Crystal  Symmetry  Case  Functional  Remark  Result
FePS3  -  sheet  PBEsol  -  average nearest-neighbor distance 2.113 Å; thickness t measured between outermost atomic centres 3.048 Å; unit cell dimension a 5.728 Å; avg. NN distance at the Fe site (6 neighbors) 2.412 Å
Ga2SeTe  P3m1  +1.6% (0001) biaxial strain, out-of-plane dimension fixed  PBE+D3(BJ)  -  average nearest-neighbor distance 2.531 Å; shortest center-to-vertex distance in the Se coordination polyhedron 2.549 Å; longest Se bond length in the first coordination shell 2.549 Å
GeSi9  I-4  constrained to the SnSi9 lattice  r²SCAN  -  average nearest-neighbor distance 2.395 Å; avg. NN distance at the Ge site (4 neighbors) 2.437 Å
Cu2O6PtW  R-3  constrained to the Cu2NiWO6 lattice  PBEsol  doubtful  average nearest-neighbor distance 1.900 Å
palladium diselenide  -  2D form  r²SCAN  -  average nearest-neighbor distance 2.406 Å; thickness t measured between outermost atomic centres 1.495 Å; unit cell dimension a 5.682 Å; unit-cell parameter b 5.869 Å; avg. NN distance at the Se site (3 neighbors) 2.425 Å
Hf4SnGeSi2O16  P-4m2  +1.5% biaxial strain in the (001) plane, other dimensions held  PBE  -  average nearest-neighbor distance 1.823 Å; shortest center-to-vertex distance in the Si coordination polyhedron 1.657 Å; longest Si bond length in the first coordination shell 1.666 Å
B11 CuTi  -  +2.25% (001) biaxial strain, out-of-plane dimension fixed  PBEsol  -  average nearest-neighbor distance 2.611 Å; shortest center-to-vertex distance in the Ti coordination polyhedron 2.645 Å
BiNaO2  P63/mmc  constrained to the InBiO2 lattice  PBE  -  average nearest-neighbor distance 2.286 Å; avg. NN distance at the Na site (2 neighbors) 2.232 Å
scandium orthoaluminate  R32  +1.5% axial strain along [0001] at fixed cross-section  PBEsol  -  average nearest-neighbor distance 1.965 Å; shortest center-to-vertex distance in the Sc coordination polyhedron 2.017 Å; longest Sc bond length in the first coordination shell 2.202 Å
Bi2GeTe4  -  2D form  r²SCAN  -  average nearest-neighbor distance 3.022 Å; thickness t measured between outermost atomic centres 11.33 Å; unit cell dimension a 4.322 Å; average distance from the Te site to the atoms in its nearest-neighbour shell 3.139 Å
MoPt2Si3  Pmc21  -1.5% axial strain along [001] at fixed cross-section  PBEsol  -  average nearest-neighbor distance 2.424 Å; shortest center-to-vertex distance in the Mo coordination polyhedron 2.508 Å; longest Mo bond length in the first coordination shell 2.909 Å
tungsten(IV) sulfide  -  2D form  PBEsol  -  average nearest-neighbor distance 2.407 Å; thickness t measured between outermost atomic centres 3.481 Å; unit cell dimension a 3.151 Å; unit-cell parameter b 5.656 Å; avg. NN distance at the S site (3 neighbors) 2.431 Å
mercury(II) sulfide  F-43m  constrained to the HgSe lattice  PBEsol  -  average nearest-neighbor distance 2.661 Å; avg. NN distance at the S site (4 neighbors) 2.661 Å
MoSSe  -  2D form, biaxial strain ε∥ = +1%  r²SCAN  -  average nearest-neighbor distance 2.452 Å; thickness t measured between outermost atomic centres 3.320 Å; shortest center-to-vertex distance in the Se coordination polyhedron 2.534 Å; longest Se bond length in the first coordination shell 2.543 Å
SSeSn  -  2D form  PBE  -  average nearest-neighbor distance 2.650 Å; thickness t measured between outermost atomic centres 3.257 Å; unit cell dimension a 3.788 Å; unit-cell parameter b 6.543 Å; avg. NN distance at the Sn site (6 neighbors) 2.672 Å
AgAsAuK4Sb  Cm  +1.5% (001) biaxial strain, out-of-plane dimension fixed  PBEsol  -  average nearest-neighbor distance 3.006 Å; shortest center-to-vertex distance in the Ag coordination polyhedron 2.531 Å; longest Ag bond length in the first coordination shell 2.675 Å